First-principles data

1. Sc6Ga2N (Fm-3m), Hg substituting for Ga, 1 in 8: HSE12s average DOS within approximately ±0.4 eV of the Fermi level 0.747 states/eV per atom